Simulation summary

compound  space group  theory  mean atomic volume [Å3/atom]
LaAu  Pnma  rev-vdW-DF2  27.2